- trigonal Rb$_4$IrAuC$_4$ in P$\bar{3}$m1: MACE-MPA-0 (machine-learned potential) average volume per atom 27.0 Å^3/atom
- orthorhombic ScNiZn in Cmcm: PBEsol DOS within ~0.2 eV of E$_F$ 0.603 states/eV per atom, modulus of rigidity (Hill average) 54.58 GPa, Hill-averaged Young's modulus 141.8 GPa, ν (Hill average) 0.299, polycrystalline P-wave velocity 5.513 km/s, speed of sound (shear waves, polycrystal) 2.953 km/s
- monoclinic Sc$_3$NiB$_2$C$_2$ in C2/m: PBE net spin moment 0.00 Bohr magnetons per atom
- orthorhombic AgLiS in Cmcm: PET-OMAD-S (machine-learned potential) average volume per atom 17.8 Å^3/atom
- Bi$_2$SeTe$_2$, ultrathin sheet, uniaxially strained in-plane by -1%, normal to a shortest lattice vector: PBE strain-induced change in total energy 0.547 meV per atom, uniaxial stress (tension positive) -0.513 N/m
- PtSe$_2$, ultrathin sheet, uniaxially strained in-plane by +2.4%, normal to a shortest lattice vector: PBE (remark: doubtful) harmonic average of the effective mass of holes over crystal directions 0.700 m₀
- trigonal GeSi$_5$ in P3m1: PBEsol second-order elastic constant C$_{33}$ 186.7 GPa, second-order elastic constant C$_{44}$ 54.59 GPa
- Zr3SiO8 in P-43m: GW (G₀W₀@PBEsol) calculated direct band gap 5.782 eV